With PBEsol+D3(BJ), we obtain for a two-dimensional structure of skippenite (Bi$_2$Se$_2$Te) [R$\bar{3}$m] (1 ML) an electron affinity of 4.6 eV. Calculations on the neutral Zr vacancy in a sheet of hafnium zirconium sulfide HfZr$_2$S$_6$ (supercell size: 27 atoms) with PBE (remark: doubtful) yield an electron affinity of 5.1 eV. With WC, we obtain for a (010) slab of indium gallium aluminum phosphide InGaAlP$_3$ [Cm] (film thickness 8.0 Å) an electron affinity of 4.0 eV. Calculations on a (001) slab of scandium indium nitride Sc$_4$InN$_5$ [I4/m] (film thickness 6.8 Å) with LDA yield an electron affinity of 3.2 eV. Calculations on K$_2$ClBr(11$\bar{2}$0) surface [R$\bar{3}$m] (film thickness 8.8 Å) with PBE yield an electron affinity of 1.6 eV. Calculations on the neutral Te vacancy (3-fold site) in a sheet of bismuth telluride (supercell size: 35 atoms) with r2SCAN+D4 yield an electron affinity of 4.4 eV. With HSE06@PBE, we obtain for a (11$\bar{2}$0) slab of indium aluminum arsenide InAl$_2$As$_3$ [P3m1] (film thickness 8.2 Å) an electron affinity of 3.8 eV. With PBEsol, we obtain for the (11-20) surface of AlVC2 [P63mc] (6.6 Å film) an electron affinity of 4.1 eV.